Simulation summary

Crystal; Space group; System; Functional; Remark; Result
c-BAs; -; Mo on the B site, charge 0, 1 unpaired e⁻, defect conc. 1E20/cm³; r2SCAN + T-matrix and Boltzmann transport; "this method missed its lab check; leaves out scattering by the defect's spin or reorientation; rough, as its electronic state depends on the k-points"; "lattice thermal conductivity κ_L at 300 K for a boundary mean free path of 20 nm 17.2 W/(m·K); lattice thermal conductivity κ_L at 300 K for a boundary mean free path of 100 nm 41.1 W/(m·K); lattice thermal conductivity κ_L at 300 K for a boundary mean free path of 1000 nm 70.9 W/(m·K)"
alpha-GaN; -; Mn on the Ga site paired with S on the N site, charge 0, spin 5/2, about Cs symmetry, nucleus: Ga with 4 N at 1.91 to 1.96 Å, 3.02 Å from the atom with the most spin, mean of 2 alike; r2SCAN on HSE06 geometries; "the isotropic part lacks core polarization; in a test radical the isotropic part was over 25% off the all-electron value"; "⁶⁹Ga isotropic hyperfine coupling 7.66 MHz; ⁶⁹Ga anisotropic hyperfine parameter b (A∥ = a + 2b) 0.59 MHz"
Hf0.25Zr0.75O2 with the monoclinic P21/c structure, Ga acceptors on 6.25% of the cation sublattice, O-site vacancies (1.56%) providing charge compensation; -; fully relaxed, single Zr23Hf7Ga2O63 SQS; HSE06; not checked against measurements; direction-averaged optical permittivity 4.39
zinc-blende CdTe; -; Y on the Cd site, charge +1, atom: Te with 3 Cd at 2.89 Å and 1 Y at 2.95 Å, 3.0 Å from the defect; PBEsol ΔSCF on r2SCAN geometries; such values missed their lab check, which had only other elements; Te 3d core-level binding energy shift from the defect-free crystal 0.29 eV
gaseous Ni(PF3); -; name: (trifluorophosphine)nickel; binary-encounter-Bethe (BEB) theory on G0W0 levels//ωB97X-D3(BJ); not checked against measurements; "⟨σ_ion v⟩ for Maxwellian electrons at kT_e = 2 eV 6.5e-16 m³/s; ⟨σ_ion v⟩ for Maxwellian electrons at kT_e = 3 eV 3.4e-15 m³/s; ⟨σ_ion v⟩ for Maxwellian electrons at kT_e = 5 eV 1.6e-14 m³/s; ⟨σ_ion v⟩ for Maxwellian electrons at kT_e = 10 eV 7.2e-14 m³/s"
hexagonal 4H-SiC(11-20), initially bare, with Cl adsorbed at 1.9 per nm²; -; removal of one surface atom as SiCl(g), lateral cell area of 1.07 nm²; rev-vdW-DF2//r2SCAN+rVV10; "not checked against measurements; an upper bound"; E_rem, lowest value among the sites found, any ligands sourced from the surface 5.16 eV
Ta2N; P-31m; P trapped at a vacancy of Ta, P next to 5 Ta and 1 N, host N displaced off the lattice sites; RPBE on rescaled r2SCAN geometries; "not checked against measurements; the lowest interstitial has a host atom off its site, which may take a high barrier to reach; in the undisturbed crystal it would dissolve less, bind to vacancies more strongly and perhaps move faster"; "binding energy of interstitial phosphorus to the vacancy excluding ZPE (positive for attraction) 2.27 eV; P–vacancy binding energy (relative to interstitial P, positive for attraction, with r2SCAN ZPE correction) 2.29 eV"
hydrolytic scission of the Si–C bond of Si(OSiH3)(OH)2–CH3, a molecular model of low-k organosilicate glass, promoted by ethylenediamine (EDA) in water; -; explicit solvation by 3 further H2O, 1 mol dm⁻³ etchant, by an associative mechanism; ωB97M-V/C-PCM//B3LYP-D4; "this method missed its lab check; the change with temperature is unreliable"; log₁₀(k_TST/s⁻¹) per bond (80 °C, [etchant] = 1 M) -10.7
the first transition state in the aqueous cleavage of the Si-Si bond of Si(OH)2-Si on an edge of a ten-atom cage cut from silicon and capped with H, as on a (100) face (a cluster model of silicon) by HF with H3O⁺; -; "3 further explicit waters, etchant at 1 mol/L, its parts already together, associative path; at this point: Si-F forms and 2 H transfers"; B3LYP-D4/C-PCM; -; "Si-Si bond distance (bond to the leaving group) 2.357 Å; absolute value of the imaginary frequency 149 cm-1; forming Si–F bond distance 2.095 Å; angle between the forming bond and the leaving-group bond 82 deg"
hydroxylated anatase TiO2(001) with 4.7 terminal OH/nm²; -; "reaction O-TiF3* + H2O → O-TiF2(OH)* + HF (co-reactant's ligand exchange; following O-H* + TiF4 → O-TiF3* + HF; the grafted Ti is bonded to one O and one OH of the surface), 1.28 nm² slab cell"; RPBE//r2SCAN+rVV10; r2SCAN+rVV10 missed its lab check on barriers; "E_a (relative to the adsorbed state) 0.75 eV; transition-state energy relative to the separated reactants 0.60 eV; reverse barrier height with respect to the products in their adsorbed state 0.27 eV; overall energy barrier including desorption (largest rise from any state to a later one) 0.75 eV"
Ru; P63/mmc; substitutional Os; RPBE on r2SCAN geometries; not checked against measurements; solution energy of Os relative to bulk Os -0.03 eV
gallium zinc oxide (amorphous, 1 Ga per 2 Zn); -; O atom (bonded to 5 Zn at 1.96 to 2.26 Å), quenched structure 5, no defects; HSE06 on r2SCAN geometries; "such values missed their lab check; a learned potential made the glass"; NQCC C_Q for ¹⁷O -1.46 MHz
ZnF2(110) facet; -; reaction Zn(PMe3)* + PMe3(g) → Zn(PMe3)2* at a top Zn atom (originally bonded to 5 F), lateral cell area of 1.65 nm²; rev-vdW-DF2//r2SCAN+rVV10; "not checked against measurements; a state may be metastable"; reaction energy of the ligand's uptake -0.06 eV
bixbyite In2O3; Ia-3; C on the O site paired with H in an interstitial position, charge 0, spin 1/2, about C1 symmetry, nucleus: O with 4 In at 2.18 to 2.25 Å and 1 H at 2.19 Å, 2.83 Å from the atom with the most spin; DD-PBE0 on HSE06 geometries; this charge is never the stable one; "isotropic part of the ¹⁷O hyperfine tensor -14.5 MHz; ¹⁷O dipolar hyperfine coupling T (A∥ = a_iso + 2T) -5.94 MHz; electric quadrupole interaction constant eQV_zz/h of O-17 1.38 MHz; Voronoi spin population of the atom 0.033 electrons"
α-cristobalite SiO2(101) at a hydroxyl coverage of 4.9 nm⁻² (one OH per silanol Si); -; "reaction O-W(NtBu)2(NMe2)* + H2 → O-WH(NtBu)2* + HNMe2 (co-reactant's ligand exchange; following O-H* + W(NtBu)2(NMe2)2 → O-W(NtBu)2(NMe2)* + HNMe2; the grafted W is bonded to one O of the surface), periodic cell with a 1.63 nm² cross section"; transition-state theory on rev-vdW-DF2//r2SCAN+rVV10; r2SCAN+rVV10 missed its lab check on barriers; "lg(r/s⁻¹) per vacant site for reaction from the gas phase at 100 °C and 1 Torr -14.7; lg(r/s⁻¹) per vacant site for reaction from the gas phase at 200 °C and 1 Torr -10.9; lg(r/s⁻¹) per vacant site for reaction from the gas phase at 300 °C and 1 Torr -8.3; lg(r/s⁻¹) per vacant site for reaction from the gas phase at 400 °C and 1 Torr -6.6"
one adsorbed Ru atom on a (111)-oriented Ni substrate compressed by 1.5% along both in-plane directions; -; -; RPBE; the same calculation in r2SCAN+rVV10 missed its lab check on metal adatoms; E_ads (vs. isolated atom, negative = bound) -3.938 eV
Mn at the Mo(110)/TiN(001) coincidence interface; -; areal solute density 1/0.84 nm⁻², commensurate 12:10 surface cells, θ = 26.2°, ε(TiN) = -1.9%, -4.1%; PBEsol; "the same calculation in r2SCAN missed its lab check; an idealized interface, with no sites tried inside the TiN; the fracture surfaces are metastable"; Rice-Wang change in cleavage work per impurity atom (negative when embrittling), impurity left on the Mo side of the cleaved interface -0.27 eV
indium gallium oxide (amorphous, 1 In per 5 Ga); -; "O atom (bonded to 3 Ga; 1.68 Å from the defect) at interstitial H (charge -1; as a hydroxyl; nearest metals Ga at 2.2 Å, In at 2.6 Å, Ga at 2.8 Å, Ga at 2.8 Å and Ga at 3.1 Å)"; LAK on r2SCAN geometries; "such values missed their lab check; a learned potential made the glass; metals trap two of the electrons, and in HSE06 such forms are almost never as stable as charge +1; includes a lasting rearrangement of the glass"; NQCC C_Q for ¹⁷O 3.49 MHz
BN; -; N PKA, hexagonal BN structure, bonded to 3 B, 192-atom cell at 0 K, at r2SCAN+rVV10's lattice, kicked about 3° off [11-20], 33° from pointing at a bonded neighbour, on a line that passes 0.1 Å from the N atom 2.5 Å ahead, one trajectory after a recoil of 32.6 eV; HSE06 on r2SCAN geometries; not checked against measurements; max. PE over trajectory frames (perfect lattice taken as zero) 24.52 eV
Al7BN8; Cm; Au on B's site, an ordered alloy; r²SCAN; the spin is unsure; "number of unpaired electrons (q = +2) 2; number of unpaired electrons (q = -1) 1; number of unpaired electrons (q = -2) 0.0; m_loc(Au), q = +2, PAW-sphere projection 0.39 μB; m_loc(Au), q = -1, PAW-sphere projection 0.34 μB"
Ir(Me-amd)(CO)2 adsorbed on Ir(111) precovered with 1.9 Me-amd per nm²; -; 1.61 nm² cell, Me-amd: N,N'-dimethylacetamidinate; rev-vdW-DF2; -; "net adsorbate charge (Bader partitioning of the electron density) -0.60 e; ΔΦ_ads 0.20 eV; highest unscaled harmonic adsorbate frequency ω_max 3028 cm-1"
gaseous InMe2(NC4H8); -; name: dimethyl(pyrrolidino)indium; binary-encounter-Bethe (BEB) theory on Hartree-Fock orbitals with an ωB97M-V threshold; this method missed its lab check; total electron ionization (EI) cross-section maximum 22.6 Å²
Ca,Mo-codoped polar orthorhombic ZrO2 (Pca2₁) with 6.25% Ca and 6.25% Mo on the cation sites; -; zero external stress, single Zr28Ca2Mo2O64 SQS cell, concerted ferroelectric switching via tetragonal geometry; LDA; "not checked against measurements; probably an upper bound"; ΔE_sw (switching barrier) 20.1 meV per formula unit
indium zinc oxide (amorphous, 1 In per 5 Zn); -; "Zn atom (bonded to 5 O and 1 H; to 4 O without the defect; 2.13 Å from the defect) at an O vacancy with one H 4.0 Å away (charge -1; as H on metal; the missing O was bonded to 4 Zn; the metals nearest to the vacant site are In at 1.9 Å, Zn at 2.0 Å, Zn at 2.0 Å, Zn at 2.0 Å and In at 3.2 Å)"; HSE06 on r2SCAN geometries; "such values missed their lab check; a learned potential made the glass; it may ionize in a larger cell; metals trap two of the electrons, and in HSE06 such forms are almost never as stable as charge +1"; ⁶⁷Zn quadrupolar coupling constant C_Q -17.9 MHz